Computed values

| Crystal | Space group | System | Theory | Remark | Result |
|---|---|---|---|---|---|
| Al₂Cu | I4/mcm | Mo at the Cu position (Mo_Cu) | RPBE | not checked against measurements | ΔEf relative to the most stable Mo site (Cu-rich limit set by E_f = 0 for a native defect) 0.74 eV; ΔEf relative to the most stable Mo site (Al-rich limit set by E_f = 0 for a native defect) 0.00 eV; defect formation energy relative to the lowest-energy Mo site, with chemical potentials halfway between their extremes 0.17 eV |
| amorphous InGaZnO4 | - | Zn atom (bonded to 5 O; 3.00 Å from the defect) at an O vacancy holding one H (charge -1; as H on metal; the missing O was bonded to 1 In and 3 Zn; nearest metals In at 1.4 Å, Zn at 2.2 Å, Zn at 2.4 Å, Zn at 3.0 Å and In at 3.2 Å) | DFT (r2SCAN) | not checked against measurements; a learned potential made the glass; metals trap two of the electrons, and in HSE06 such forms are almost never as stable as charge +1; includes a lasting rearrangement of the glass; without the cell's charged background, about 0.2 eV higher per unit of positive charge; with the core hole its sign may differ | Zn 1s BE shift (initial state only) vs. mean Zn BE of the defect-free film 0.47 eV; initial-state Zn 1s core-level shift (CLS) from the same atom's binding energy in the pristine structure 0.41 eV |
| perovskite BaTiO₃ with 5 Ti replaced by Hf in a supercell of 8 formula units | - | 1 SQS cell, unstressed, sp. gr. Pm, apc ≤ bpc ≤ cpc | DFT-LDA | not checked against measurements; the cell is polar, so this may be a frozen ferroelectric's response; includes local shifts around the defects | polarization estimated from nominal ionic charges 9.2 μC/cm2 |
| clean (111) surface of platinum | - | Mo atom (in Cl2MoO; bonded to O and 2 Cl, and to 3 Pt of the surface) of the adsorbed product of the step MoO2Cl2 → MoOCl2* + O*, adsorption density 0.94 nm⁻² | r2SCAN ΔSCF on r2SCAN+rVV10 geometries | its lab check passed, but had no case like this; the program warned about the relaxation's electronic state; its calibration, in a metal, may not carry over; the product may have lower forms; less sure for a transition metal in a compound | Mo 3d5/2 core-level binding energy relative to EF (calibrated against one experimental peak) 229.57 eV |
| Si(110) covered with hydrogen except at the reacting site | - | band of the Ge-Si stretch of SiH3 bonded to Ge (mixed with the motion of the slab's own bonds; one mode per cell) at the reacting site after the step SiH4(g) → SiH3* + H* (at two bonded surface atoms (bare Ge and bare Ge)), supercell cross-section 1.3 nm² | DFT (PBEsol) | the product may have lower forms | ω_harm 333 cm^-1 |
| gas-phase dissociative electron attachment e⁻ + GaMe2(O2CH) → GaMe2⁻ + O2CH | - | - | CCSD(T)//ωB97X-D3(BJ) | not checked against measurements | reaction threshold energy from thermochemistry at 0 K 4.24 eV |
| SeZn | F-43m | Br_Se at the (111) intrinsic stacking fault, net charge +1 e | HSE06 on r2SCAN geometries | not checked against measurements | dopant segregation energy at the site closest to the fault plane, taken from the side of the polar fault with the lower dopant energy, negative values meaning segregation is favored -0.005 eV; dopant segregation energy at the most favorable site near the fault, taken from the side of the polar fault with the lower dopant energy, negative values meaning segregation is favored -0.011 eV |
| gas-phase dissociative ionization e⁻ + IrCp(CO)(NH3) → Ir(CO)(NH3)⁺ + Cp + 2 e⁻ | - | - | B2GP-PLYP-D3(BJ)//ωB97X-D3(BJ) | not checked against measurements | reaction threshold energy from thermochemistry at 0 K 10.83 eV |
| hydroxylated wurtzite ZnO(0001) surface with a bridging OH density of 5.6 nm⁻² | - | reaction O-ZnEt* + O3 → O-Zn(CH2CH2-OOOH)* (oxidant's insertion; following O-H* + ZnEt2 → O-ZnEt* + C2H6; the grafted Zn is bonded to one O and one OH of the surface), periodic surface cell, 1.08 nm² | rev-vdW-DF2//r2SCAN+rVV10 | not checked against measurements; a higher saddle may lie on the way; a spin crossing wasn't calculated; one determinant describes ozone poorly; the polar slab has an unscreened field | saddle-point energy relative to the separated reactants -0.38 eV; reverse barrier 1.68 eV |
| gas-phase reaction HfF4(NH2Me) → HfF4 + MeNH2 | - | - | CCSD(T)//PBE0-D3(BJ) | not checked against measurements | BDE_298 112.3 kJ/mol |
| 4H-CSi | - | Mn at the Si position (Mn_Si), 4H polytype, charge -1, spin 2, on the quasi-cubic site of Si, about Cs symmetry, nucleus: C with 3 Si at 1.83 to 1.87 Å and 1 Mn at 2.01 Å, 2.01 Å from the atom with the most spin | r2SCAN on HSE06 geometries | - | local spin population from Voronoi analysis -0.005 electrons |
| gas-phase dissociative ionization e⁻ + Pt(MeCp)Me3 → Pt(MeCp)Me2 + CH3⁺ + 2 e⁻ | - | - | r2SCAN-D4//ωB97X-D3(BJ) | not checked against measurements | reaction threshold energy from thermochemistry at 0 K 12.20 eV |
| the aqueous cleavage of the Si-N bond of SiF3-N(SiH3)2 (a cluster model of silicon nitride) by HCl | - | 3 further explicit waters, etchant at 1 mol/L, its parts already together, associative path | ωB97M-V/SMD//B3LYP-D4 | this method missed its lab check | Int3 adduct free energy vs. free reactants (25 °C) 14.8 kJ/mol; Gibbs energy of the fourth transition state relative to the separated reactants (Si-Cl forms and H transfer, 25 °C) 49.0 kJ/mol; ΔG_IM4 relative to the sum of the isolated reactants (adduct, T = 25 °C) 33.0 kJ/mol; Gibbs free energy at 25 °C of the fifth transition structure (breaking Si–N bond) referenced to the infinitely separated reactants 42.5 kJ/mol; Gibbs free energy of the product complex relative to the separated reactants at 25 °C 4.5 kJ/mol |
| B3 AlAs | - | Zn interstitial (Znᵢ), defect charge +2, conc. 1E20 cm-3, temp. 300 K, relaxation-time approx., w/o free-carrier scattering | r2SCAN + T-matrix and Boltzmann transport | this method missed its lab check on dopants that give free carriers; the defect's scattering is probably a little low | phonon frequency at 50% cumulative lattice thermal conductivity 1.5 THz; phonon mean free path at 50% cumulative thermal conductivity 420 nm |
| AlSb | F-43m | Hf on Al's site | hybrid DFT (HSE06) | this method missed its lab check | highest stable defect charge state 1 e; minimum stable charge q_min -1 e |
| H₂O/Mo(111) | - | - | RPBE//rev-vdW-DF2 | the same calculation in rev-vdW-DF2 missed its lab check on binding energies | harmonic free energy of adsorption at 10 Pa and 200 °C 0.65 eV; harmonic free energy of adsorption at 10 Pa and 300 °C 0.86 eV; harmonic free energy of adsorption at 10 Pa and 400 °C 1.07 eV |
| Ta2C | P-3m1 | H migration by the interstitial mechanism, no tunneling, in the fastest direction, within the (001) plane | PBEsol + harmonic transition-state theory on rescaled r2SCAN geometries and vibrations | not checked against measurements | log₁₀ D (D in m²/s) at 100 °C -12.7; log₁₀ D (D in m²/s) at 400 °C -9.8; log₁₀ D (D in m²/s) at 800 °C -8.5; Arrhenius activation energy Ea of diffusion at 400 °C 0.47 eV; log10 D0 (D0 in m²/s, T = 400 °C) -6.3 |
| am-Ga₂O₃ | - | Ga atom (bonded to 4 O; 2.85 Å from the defect) at an O vacancy holding two H (charge +2; as one H on metal and a hydroxyl; the missing O was bonded to 4 Ga; nearest metals Ga at 1.8 Å, Ga at 2.1 Å, Ga at 2.2 Å, Ga at 2.4 Å and Ga at 3.3 Å) | LAK on r2SCAN geometries | such values missed their lab check; a learned potential made the glass | ⁷¹Ga quadrupole coupling constant (C_Q) 12.4 MHz |
| gas-phase reaction SiCl(CH3)3 + Si(OH)(OSiH3)3 → Si(OH)(CH3)3 + SiCl(OSiH3)3 | - | second reactant: a molecular model of a lone silanol; surface modeled: silica | ωB97M-V//ωB97X-D3(BJ) | - | Eckart transmission coefficient for the highest-energy transition state at 100 °C 1; Eckart transmission coefficient for the highest-energy transition state at 200 °C 1; Eckart transmission coefficient for the highest-energy transition state at 300 °C 1; Eckart transmission coefficient for the highest-energy transition state at 400 °C 1 |
| amorphous oxide with a metal composition of In:Ga:Zn = 3:1:1 | - | In atom (neighbours O at 2.03, 2.04, 2.08 and 2.12 Å; nearest metal In at 3.22 Å; 2.35 Å from the defect) at an O vacancy (charge +2; the missing O was bonded to 4 In; nearest metals In at 2.4 Å, Ga at 2.4 Å, In at 2.6 Å, In at 2.7 Å and In at 2.7 Å) | HSE06 ΔSCF on r2SCAN geometries | not checked against measurements; a learned potential made the glass; the structure isn't a minimum in HSE06; without the cell's charged background, about 0.2 eV higher per unit of positive charge | In 3d BE shift vs. mean In BE of the defect-free film 0.87 eV |
| Ba-doped tetragonal (P42/nmc) HfO₂ with Ba on 3.12% of cation sites and compensating vacancies on 1.56% of O sites | - | in-plane lattice fixed to the polar phase's (111) plane at -2% biaxial strain, most stable orientation of this phase, one Hf₃₁BaO₆₃ special quasirandom structure | r2SCAN+rVV10 | the tetragonal cell is distorted, and is tetragonal only on average | Z*(Ba), mean 2.83 e; Z*(Hf), mean 5.21 e; Z*(O), mean -2.61 e |
| methylated a-SiO₂ representing SiOCH, with surface densities of 2.8 nm⁻² for Si-CH₃ and 1.4 nm⁻² for OH | - | reaction O-H* + SiH3(NiPr2) → O-SiH2(NiPr2)* + H2 (SiH3(NiPr2) = (diisopropylamino)silane), 1.45 nm² supercell, gas pressure 10 Pa | transition-state theory on optB88-vdW//r2SCAN+rVV10 | r2SCAN+rVV10 missed its lab check on sticking probabilities; one patch of a glass that a learned potential made; the slab may have a lower form; with estimated vibrations | log10 k_fwd (k_fwd in s⁻¹, adsorbed reactant) at 250 °C -3.4 |
| gaseous MoH(OSi(NH2)3)(MeCp)(CO)(NO) | - | - | ωB97X-D3(BJ) | - | electric dipole moment 2.98 D |
| Ge dangling-bond defect of the Ge_2O≡Ge type near the interface of GeO₂ on Ge(001) | - | 0.9 Å into the Ge from interface 1, total charge 0, reaction: Ge-H + H2O → Ge-OH + H2 | RPBE | one path at one site in one model; an end point may not be fully relaxed; more than one step, with one saddle converged; the path dips below its start; not checked against measurements | forward activation energy 0.69 eV |